| formula | space group | system | method | remark | ΔE$_f$ [eV] |
|---|---|---|---|---|---|
| MoSi2O6 | C2/c | neutral Si-on-Mo antisite, 36-atom cell, from the pure elements | HSE06 hybrid DFT | doubtful: it includes the strain energy of another functional's geometry | -2.1 |